Calculations on KRbAgRhF6 (F-43m) with PBEsol (remark: doubtful: the cell and its end members may not have kept one structure) yield an E_mix (ref. Rb2AgRhF6 and K2AgRhF6, both Fm-3m) of 0.402 meV atom⁻¹.